Computed values

According to HSE06, N on O's site near the interface of amorphous Al2O3 on amorphous InGaZn4O7 (1.0 Å into the amorphous InGaZn4O7 from interface 1, at a site bonded to 1 Al + 2 Ga + 1 Zn) (remark: one site in one model; a metastable level; this method missed its lab check) has an E − EV of amorphous InGaZn4O7 for the vertical 0 → -1 transition of 2.50 eV, an E_rel (q: 0 → -1, after the vertical transition) of 1.25 eV, an E − EV of amorphous InGaZn4O7 for the vertical -1 → 0 transition of 0.19 eV, an E_rel (q: -1 → 0, after the vertical transition) of 1.06 eV and a configuration coordinate displacement ΔQ for the 0/-1 transition of 4.4 amu^½ Å.